{"formula": "PdAuBi8", "sg": "C222", "xc": "r²SCAN", "near-Fermi-level density of states (DOS, window half-width ≈ 0.2 eV) [states/eV per atom]": 0.553}
{"formula": "rhombohedral Al4NiPt3", "sg": "R3, no. 146", "xc": "rev-vdW-DF2", "near-Fermi-level density of states (DOS, window half-width ≈ 0.2 eV) [states/eV per atom]": 0.187}
{"formula": "hexagonal erbium disilicide", "case": "+1% uniaxial strain along [0001]", "xc": "GGA-PBEsol", "remark": "doubtful: the cells may be in different spin or electronic states, so their differences needn't come from the stated change", "near-Fermi-level density of states (DOS, window half-width ≈ 0.2 eV) [states/eV per atom]": 3.386, "average vF [10⁵ m/s]": 0.580, "spin polarization ratio near the Fermi energy [%]": -90.67, "maximum site-projected spin moment [Bohr magnetons]": 2.368, "strain energy [meV per atom]": 32.54}
{"formula": "orthorhombic CoPt2Ge2", "sg": "Amm2, no. 38", "case": "at 2.5 GPa", "xc": "optB86b-vdW", "near-Fermi-level density of states (DOS, window half-width ≈ 0.2 eV) [states/eV per atom]": 0.542}
{"formula": "Sn5C4Ge", "sg": "R3m", "case": "at 10 GPa", "xc": "AM05", "near-Fermi-level density of states (DOS, window half-width ≈ 0.2 eV) [states/eV per atom]": 0.163}
{"formula": "RuCo3Ge2Si2", "sg": "Cm", "case": "-1% biaxial strain in the (001) plane", "xc": "optB86b-vdW", "near-Fermi-level density of states (DOS, window half-width ≈ 0.2 eV) [states/eV per atom]": 0.572}
{"formula": "Zn4P3", "sg": "R-3m", "xc": "optB88-vdW", "near-Fermi-level density of states (DOS, window half-width ≈ 0.2 eV) [states/eV per atom]": 0.485}
{"formula": "GaAl", "sg": "Cm", "case": "+6.75% shear strain between [001] and [010]", "xc": "WC", "near-Fermi-level density of states (DOS, window half-width ≈ 0.2 eV) [states/eV per atom]": 0.383, "strain energy [meV per atom]": 5.175, "σ_shear [GPa]": 1.283}
{"formula": "Sn2PbSi", "sg": "R3m", "case": "-1% uniaxial strain along [0001]", "xc": "GGA-PBEsol", "near-Fermi-level density of states (DOS, window half-width ≈ 0.2 eV) [states/eV per atom]": 0.124, "strain energy [meV per atom]": 0.754, "uniaxial stress (tension positive) [GPa]": -0.716}
{"formula": "trigonal Al2CuAg", "sg": "P3m1, no. 156", "xc": "GGA-PBE", "near-Fermi-level density of states (DOS, window half-width ≈ 0.2 eV) [states/eV per atom]": 0.272, "average vF [10⁵ m/s]": 8.629}
{"formula": "HfSi3C2Ge2", "sg": "P3m1", "case": "at 4 GPa", "xc": "DFT-LDA", "near-Fermi-level density of states (DOS, window half-width ≈ 0.2 eV) [states/eV per atom]": 0.268}
{"formula": "tetragonal NiCo2Fe3", "sg": "P4/mmm, no. 123", "xc": "r²SCAN", "near-Fermi-level density of states (DOS, window half-width ≈ 0.2 eV) [states/eV per atom]": 0.807, "spin polarization ratio near the Fermi energy [%]": -66.43, "maximum site-projected spin moment [Bohr magnetons]": 3.131}
{"formula": "RuAl", "sg": "P4/mmm", "case": "on the lattice of RuNi", "xc": "PW91", "near-Fermi-level density of states (DOS, window half-width ≈ 0.2 eV) [states/eV per atom]": 0.934, "average vF [10⁵ m/s]": 5.347}
{"formula": "monoclinic Cu2Ni2Ru", "sg": "C2/m, no. 12", "case": "+3% biaxial strain in the (100) plane", "xc": "DFT-LDA", "near-Fermi-level density of states (DOS, window half-width ≈ 0.2 eV) [states/eV per atom]": 1.551, "spin polarization ratio near the Fermi energy [%]": -5.25, "maximum site-projected spin moment [Bohr magnetons]": 0.293}
{"formula": "orthorhombic MoTiHf2Si4", "sg": "Pmmm, no. 47", "case": "at 9 GPa", "xc": "GGA-PBEsol", "remark": "doubtful", "near-Fermi-level density of states (DOS, window half-width ≈ 0.2 eV) [states/eV per atom]": 0.565}
{"formula": "tetragonal CuInO2 (copper indium oxide)", "sg": "P4mm, no. 99", "xc": "r²SCAN", "near-Fermi-level density of states (DOS, window half-width ≈ 0.2 eV) [states/eV per atom]": 0.364, "average vF [10⁵ m/s]": 4.964}
{"formula": "tetragonal Al4Eu", "sg": "I4/mmm, no. 139", "xc": "GGA-PBE", "remark": "doubtful", "near-Fermi-level density of states (DOS, window half-width ≈ 0.2 eV) [states/eV per atom]": 0.387, "spin polarization ratio near the Fermi energy [%]": 29.44}
{"formula": "orthorhombic Mo2W", "sg": "Fmmm, no. 69", "case": "-1% uniaxial strain along [001]", "xc": "GGA-PBEsol", "near-Fermi-level density of states (DOS, window half-width ≈ 0.2 eV) [states/eV per atom]": 0.541, "average vF [10⁵ m/s]": 7.757, "strain energy [meV per atom]": 1.634, "uniaxial stress (tension positive) [GPa]": -3.289}
{"formula": "trigonal Sn5Si", "sg": "P3m1, no. 156", "xc": "GGA-PBE", "remark": "doubtful", "near-Fermi-level density of states (DOS, window half-width ≈ 0.2 eV) [states/eV per atom]": 0.073}
{"formula": "monoclinic NiPd3Ge2Si2", "sg": "Pm, no. 6", "xc": "GGA-PBE", "near-Fermi-level density of states (DOS, window half-width ≈ 0.2 eV) [states/eV per atom]": 0.265}
{"formula": "L12 Au3Pd", "xc": "r²SCAN+rVV10", "near-Fermi-level density of states (DOS, window half-width ≈ 0.2 eV) [states/eV per atom]": 0.330}
{"formula": "tetragonal RuFe", "sg": "P4/mmm, no. 123", "xc": "PBE+D2", "remark": "doubtful", "near-Fermi-level density of states (DOS, window half-width ≈ 0.2 eV) [states/eV per atom]": 1.334, "average vF [10⁵ m/s]": 4.478}
{"formula": "rhombohedral RuSnAs2", "sg": "R3m, no. 160", "case": "at 2 GPa", "xc": "TPSS", "near-Fermi-level density of states (DOS, window half-width ≈ 0.2 eV) [states/eV per atom]": 0.585, "average vF [10⁵ m/s]": 4.777}
{"formula": "trigonal PtSeTe", "sg": "P3m1, no. 156", "xc": "LDA (VWN)", "near-Fermi-level density of states (DOS, window half-width ≈ 0.2 eV) [states/eV per atom]": 0.345}